Simulation summary

Compound; System; Functional; ΔE_mix vs. isostructural 2D Sn2GeSe6 and 2D Sn2GeTe6 [meV/atom]
Sn2GeTeSe5; 2D sheet; MACE-MPA-0 (machine-learned potential); 5.132